Formula & Space group & System & Method & Remark & Result \\
\hline
IrBi2 & C2/m & (110) surface, 7.8 Å film & vdW-DF & doubtful: it includes the strain energy of another functional's geometry & E$_{surf}$ 0.83 J m⁻² \\
Pb2Sn2S3Se & P4mm & neutral Se-on-S antisite (site 1 of 3), 32-atom cell & HISS & - & computed energy of the lowest unoccupied state relative to the highest occupied state 0.344 eV \\
Al2 O9 Sn1 Sr3 & #164 & substitutional silicon impurity at the aluminum site (Si$_\text{Al}$), doped with 25% silicon & HISS & doubtful: the average over energy may be far from the value at the Fermi level itself, and can even change the other way & density of electronic states g(E) within roughly 0.4 eV on either side of the Fermi level 0.379 states/eV per atom \\
Pt7Ag5 & C2/m & - & AM05 & - & density of electronic states g(E) within roughly 0.4 eV on either side of the Fermi level 0.674 states/eV per atom \\
AgCu2Al & Pmmn & (100) surface, 8.6 Å film & HSE06 hybrid DFT & doubtful: it includes the strain energy of another functional's geometry & E$_{surf}$ 1.16 J m⁻² \\
InAl3P3Sb & Pm & - & GAM & - & volume 24.2 Å³ per atom \\
Cu3 Ga1 Hf2 & #69 & neutral hafnium vacancy defect (Vac$_\text{Hf}$) (next to 10 Cu, 2 Ga and 2 Hf), supercell size: 36 atoms & DFT (PBEsol) & - & density of electronic states g(E) within roughly 0.4 eV on either side of the Fermi level 0.618 states/eV per atom \\
Cu1 K1 Te1 & #187 & neutral potassium self-interstitial (K$_\text{i}$), supercell size: 24 atoms & r2SCAN meta-GGA & - & maximum atomic displacement in the host lattice 0.478 angstrom \\
La1 Mg3(0001) surface & #194 & film 10.5 angstroms in thickness & r2SCAN meta-GGA & doubtful & density of electronic states g(E) within roughly 0.2 eV on either side of the Fermi level 0.846 states/eV per atom \\
Co3 Ta1 & #139 & substitutional nickel impurity at the cobalt site (Ni$_\text{Co}$) (site 3 of 3), substituted fraction x = 1/24 & r2SCAN meta-GGA & - & lattice parameter along the a axis 3.616 angstrom; cell length c 14.36 angstrom; ⟨d$_{NN}$⟩ (dopant site, 12-fold coordination) 2.558 angstrom; per-atom volume change ΔV/V$_0$ 0.103 % \\
Cd4SnS4Se & R3m & - & HSE06 hybrid DFT & doubtful & computed direct gap E$_g$,dir 1.607 eV \\
A15 Mo$_3$Al & - & substitutional bismuth impurity at the molybdenum site (Bi$_\text{Mo}$), doped with 16.7% bismuth & HSE06 hybrid DFT & - & density of electronic states g(E) within roughly 0.4 eV on either side of the Fermi level 0.553 states/eV per atom \\
Hf1 S2 Se4 Sn2 & #156 & substitutional nitrogen impurity at the sulfur site (N$_\text{S}$) (next to 3 Hf), substituted fraction x = 1/8 & CAM-B3LYP & doubtful: a missing or small moment may come from starting with too little spin, or none & computed widest DOS gap near the Fermi level E$_F$ 1.633 eV; total spin magnetic moment of the cell 0.000 Bohr magnetons; maximum spin magnetic moment on a single atom 0.000 Bohr magnetons \\
rutile germanium dioxide & #136 & substitutional sodium impurity at the germanium site (Na$_\text{Ge}$), substituted fraction x = 1/16 & r2SCAN meta-GGA & - & total spin magnetic moment of the cell 2.921 Bohr magnetons; maximum spin magnetic moment on a single atom 0.416 Bohr magnetons \\
Mg2Co3Ga & R-3m & Fe substituting for Co, 1 in 12 & DFT (PBEsol) & - & density of electronic states g(E) within roughly 0.4 eV on either side of the Fermi level 0.852 states/eV per atom; spin polarization near E$_F$ -51.27 %; total spin magnetic moment of the cell 15.01 Bohr magnetons; maximum spin magnetic moment on a single atom 2.188 Bohr magnetons \\
Hf6Ir5Rh & P-1 & neutral Ir vacancy (next to 8 Hf, 4 Ir and 2 Rh), 24-atom cell, from the pure elements & HSE06 hybrid DFT & doubtful: it includes the strain energy of another functional's geometry & formation enthalpy 2.80 eV \\
Ca1 Ga2 Mg1 & #123 & substitutional silver impurity at the magnesium site (Ag$_\text{Mg}$), substituted fraction x = 1/8 & HSEsol & - & density of electronic states g(E) within roughly 0.4 eV on either side of the Fermi level 0.267 states/eV per atom \\
Al1 Mn1 Pt1(11$\bar{2}$0) surface & #194 & film 8.6 angstroms in thickness & r2SCAN meta-GGA & - & density of electronic states g(E) within roughly 0.2 eV on either side of the Fermi level 0.455 states/eV per atom; spin polarization near E$_F$ -22.60 %; maximum spin magnetic moment on a single atom 3.991 Bohr magnetons \\
Ga2 Ni5 Pt2(110) surface & #12 & film 6.8 angstroms in thickness & HSE06 hybrid DFT & - & computed E$_g$ 0.00 eV \\
La1 Li2 Te4 Y1 & #10 & substitutional sodium impurity at the lithium site (Na$_\text{Li}$) (site 2 of 2), substituted fraction x = 1/8 & HSE06 hybrid DFT & - & computed widest DOS gap near the Fermi level E$_F$ 1.678 eV; computed energy of the lowest unoccupied state relative to the highest occupied state 1.678 eV \\
Ti3CoPd2 & P4/mmm & - & HISS & - & computed E$_g$ 0.00 eV \\
ordered In$_{0.2}$Al$_{0.8}$P$_{0.4}$As$_{0.6}$(100) surface & #44 & film 6.0 angstroms in thickness & DFT (PBEsol) & doubtful & electron work function 5.10 eV \\
Pt7 Rh3(100) surface & #12 & film 6.9 angstroms in thickness & SOGGA & - & electron work function 4.77 eV \\
As1 Ca2 Rh2 & #2 & substitutional bismuth impurity at the arsenic site (Bi$_\text{As}$), substituted fraction x = 1/6 & WC & doubtful: it includes the strain energy of another functional's geometry & substitutional energy 1.18 eV \\
Ir1 Ni1 Y2 & #38 & - & r2SCAN+rVV10 & - & computed E$_g$ 0.00 eV \\
Mg2 Pb3 S4 Se1 & #166 & - & DFT (PBEsol) & - & elastic modulus C$_{13}$ 48.67 GPa; elastic modulus C$_{33}$ 105.9 GPa; elastic modulus C$_{44}$ 44.75 GPa; ν$_H$ 0.284; polycrystalline P-wave velocity 4.114 km/s; isotropic aggregate V$_S$ 2.260 km/s \\
TaMo2CN2 & P-6m2 & neutral Ta vacancy, 24-atom cell, from the pure elements & HSE06 hybrid DFT & doubtful: it includes the strain energy of another functional's geometry & formation enthalpy 3.04 eV \\
C2 P2 Ti1 V3 & #156 & neutral nitrogen in an interstitial position (N$_\text{i}$), supercell size: 32 atoms & DFT (PBEsol) & - & density of electronic states g(E) within roughly 0.4 eV on either side of the Fermi level 0.436 states/eV per atom \\
Sb2 Se6 Sn3 & #162 & - & PET-MAD-S 1.6 (machine-learned potential) & - & isotropic shear modulus μ (Hill approximation) 20.16 GPa; Young's modulus E in the Hill approximation 51.90 GPa; elastic modulus C$_{11}$ 60.03 GPa; elastic modulus C$_{12}$ 29.88 GPa; elastic modulus C$_{13}$ 26.85 GPa; elastic modulus C$_{33}$ 81.24 GPa \\
NbPd & P4/mmm & - & DFT-LDA & doubtful: it includes the strain energy of another functional's geometry & enthalpy of formation -0.33 eV/atom \\
zinc-blende germanium carbide & #216 & - & LAK & - & enthalpy of mixing ΔH$_{mix}$ with respect to pure Fd$\bar{3}$m carbon and Fd$\bar{3}$m germanium 374.0 meV per atom \\
Cu1 Hg1 I1 S1(010) surface & #33 & film 4.2 angstroms in thickness & r2SCAN meta-GGA & - & IP 5.61 eV \\